Computed values

- NaC6 [No. 160], spin-orbit: if heavy: r2SCAN logarithmic average phonon frequency ω_log in r2SCAN, including any spin-orbit correction 49.7 meV, London magnetic penetration depth of the defect-free crystal (r2SCAN plus any SOC correction) 57 nm, clean-limit coherence length (r2SCAN, with any SOC correction) 12 nm, relative width of the superconducting gap distribution on the Fermi surface in r2SCAN, with any spin-orbit coupling correction 58 %, product λ⟨ω²⟩ of EPC constant and mean square phonon frequency in r2SCAN, with any SOC correction 8551 meV²
- TiV2C3 [No. 71], spin-orbit: if heavy: r2SCAN logarithmic average phonon frequency ω_log in r2SCAN, including any spin-orbit correction 30.9 meV, London magnetic penetration depth of the defect-free crystal (r2SCAN plus any SOC correction) 50 nm, clean-limit coherence length (r2SCAN, with any SOC correction) 42 nm, relative width of the superconducting gap distribution on the Fermi surface in r2SCAN, with any spin-orbit coupling correction 71 %, product λ⟨ω²⟩ of EPC constant and mean square phonon frequency in r2SCAN, with any SOC correction 1262 meV²
- Y2NbC2 [No. 164], spin-orbit: if heavy: r2SCAN logarithmic average phonon frequency ω_log in r2SCAN, including any spin-orbit correction 19.4 meV, London magnetic penetration depth of the defect-free crystal (r2SCAN plus any SOC correction) 59 nm, clean-limit coherence length (r2SCAN, with any SOC correction) 1562 nm, relative width of the superconducting gap distribution on the Fermi surface in r2SCAN, with any spin-orbit coupling correction 164 %, product λ⟨ω²⟩ of EPC constant and mean square phonon frequency in r2SCAN, with any SOC correction 389 meV²
- Ti2Nb3B2 [No. 59], spin-orbit: if heavy: r2SCAN logarithmic average phonon frequency ω_log in r2SCAN, including any spin-orbit correction 17.0 meV, clean-limit London penetration depth 55 nm, clean-limit coherence length (r2SCAN, with any SOC correction) 37 nm, relative width of the superconducting gap distribution on the Fermi surface in r2SCAN, with any spin-orbit coupling correction 64 %, product λ⟨ω²⟩ of EPC constant and mean square phonon frequency in r2SCAN, with any SOC correction 444 meV²
- BaLa5In2 [No. 123], spin-orbit: if heavy: r2SCAN logarithmic average phonon frequency ω_log in r2SCAN, including any spin-orbit correction 4.0 meV, London magnetic penetration depth of the defect-free crystal (r2SCAN plus any SOC correction) 129 nm, clean-limit coherence length (r2SCAN, with any SOC correction) 6 nm, relative width of the superconducting gap distribution on the Fermi surface in r2SCAN, with any spin-orbit coupling correction 30 %, product λ⟨ω²⟩ of EPC constant and mean square phonon frequency in r2SCAN, with any SOC correction 92 meV²
- Zr3Al2 [No. 136], spin-orbit: if heavy: r2SCAN logarithmic average phonon frequency ω_log in r2SCAN, including any spin-orbit correction 12.4 meV, London magnetic penetration depth of the defect-free crystal (r2SCAN plus any SOC correction) 101 nm, clean-limit coherence length (r2SCAN, with any SOC correction) 18 nm, relative width of the superconducting gap distribution on the Fermi surface in r2SCAN, with any spin-orbit coupling correction 68 %, product λ⟨ω²⟩ of EPC constant and mean square phonon frequency in r2SCAN, with any SOC correction 236 meV²
- Sc4S3 [No. 166], spin-orbit: if heavy: r2SCAN logarithmic average phonon frequency ω_log in r2SCAN, including any spin-orbit correction 19.2 meV, London magnetic penetration depth of the defect-free crystal (r2SCAN plus any SOC correction) 93 nm, clean-limit coherence length (r2SCAN, with any SOC correction) 2668 nm, product λ⟨ω²⟩ of EPC constant and mean square phonon frequency in r2SCAN, with any SOC correction 190 meV²
- Ba3SrSi8 [No. 164], spin-orbit: if heavy: r2SCAN logarithmic average phonon frequency ω_log in r2SCAN, including any spin-orbit correction 21.8 meV, product λ⟨ω²⟩ of EPC constant and mean square phonon frequency in r2SCAN, with any SOC correction 218 meV²